Simulation summary

HSE06 on r2SCAN+rVV10 geometries run on free-standing TiO2(100) (α-PbO2-type parent phase, Pbcn, No. 60, thickness of 2 cation layers), clean slab, indexed to a 4.5 × 5.5 × 4.9 Å bulk cell (remark: not checked against measurements; these methods wrongly put other TiO2 phases below rutile) finished: energy of the crystal that it was cut from relative to the bulk rutile (P42/mnm) phase = -6.7 meV per cation